Task: estimate the r2SCAN result for K₂Tl₂V₂O₇ (P3̄m1).
Answer: energy separation between the highest and second-highest valence bands at the VBM k-point 0.89 eV, minimum energy separation to the next conduction band for states near the CBM 0.00 eV, minimum energy spacing between the highest and second-highest valence bands near the band edge 0.79 eV, magnitude of the exchange splitting of the conduction band edge 0.00 eV and abs(E_v↑ − E_v↓) 0.00 eV

Q: What does a calculation of effective masses (r2SCAN on HSE06's structure, without spin-orbit coupling) give for Rb₄ZnSbCl₃ (P6₃/mmc)?
A: The energy separation between the highest and second-highest valence bands at the VBM k-point is 0.00 eV, the minimum energy separation to the next conduction band for states near the CBM is 0.00 eV, the minimum energy spacing between the highest and second-highest valence bands near the band edge is 0.00 eV, the magnitude of the exchange splitting of the conduction band edge is 0.00 eV, the abs(E_v↑ − E_v↓) is 0.00 eV and the r2SCAN mean effective mass m* of the heavier carrier type is 0.43 m_0.

Task: estimate the r2SCAN result for alpha-ZrNI (Pmmn).
Answer: energy separation between the highest and second-highest valence bands at the VBM k-point 0.24 eV, minimum energy separation to the next conduction band for states near the CBM 1.68 eV, minimum energy spacing between the highest and second-highest valence bands near the band edge 0.16 eV, magnitude of the exchange splitting of the conduction band edge 0.00 eV, abs(E_v↑ − E_v↓) 0.00 eV and ⟨m_h*⟩ parallel to the layers (r²SCAN) 0.34 m_0

Task: estimate the r2SCAN result for K2PbO3 (Cmc21).
Answer: energy separation between the highest and second-highest valence bands at the VBM k-point 0.09 eV

Task: estimate the r2SCAN result for TlFeSe₂ (I4̄m2).
Answer: energy separation between the highest and second-highest valence bands at the VBM k-point 0.51 eV, minimum energy separation to the next conduction band for states near the CBM 0.11 eV and minimum energy spacing between the highest and second-highest valence bands near the band edge 0.41 eV

Task: estimate the r2SCAN+rVV10 result for Ca₂InTe₂I₃ (P3m1).
Answer: energy separation between the highest and second-highest valence bands at the VBM k-point 0.00 eV, minimum energy separation to the next conduction band for states near the CBM 2.34 eV, minimum energy spacing between the highest and second-highest valence bands near the band edge 0.00 eV and avg. intralayer electron eff. mass 0.18 m_0

Task: estimate the r2SCAN result for Sr₂FeO₃ (Immm).
Answer: energy separation between the highest and second-highest valence bands at the VBM k-point 1.00 eV

Task: estimate the r2SCAN result for galena (lead sulfide) (Fm3̄m).
Answer: energy separation between the highest and second-highest valence bands at the VBM k-point 1.82 eV, minimum energy separation to the next conduction band for states near the CBM 1.47 eV and minimum energy spacing between the highest and second-highest valence bands near the band edge 1.73 eV

Q: What does r2SCAN give for Ca₂MnZnSb₂F₂ (R3m)?
A: The energy separation between the highest and second-highest valence bands at the VBM k-point is 0.30 eV, the minimum energy separation to the next conduction band for states near the CBM is 0.02 eV and the minimum energy spacing between the highest and second-highest valence bands near the band edge is 0.25 eV.

Task: estimate the r2SCAN result for strontium germanate (Pm3̄m).
Answer: energy separation between the highest and second-highest valence bands at the VBM k-point 0.00 eV, minimum energy spacing between the highest and second-highest valence bands near the band edge 0.00 eV, magnitude of the exchange splitting of the conduction band edge 0.00 eV and abs(E_v↑ − E_v↓) 0.00 eV

Task: estimate the r2SCAN result for bismuth tungstate (Pca2₁).
Answer: energy separation between the highest and second-highest valence bands at the VBM k-point 0.16 eV, minimum energy separation to the next conduction band for states near the CBM 0.01 eV, minimum energy spacing between the highest and second-highest valence bands near the band edge 0.00 eV, magnitude of the exchange splitting of the conduction band edge 0.00 eV and abs(E_v↑ − E_v↓) 0.00 eV

Q: What does PBE give for Cs₂GeI₄ (Cmcm)?
A: The energy separation between the highest and second-highest valence bands at the VBM k-point is 0.34 eV and the minimum energy spacing between the highest and second-highest valence bands near the band edge is 0.10 eV.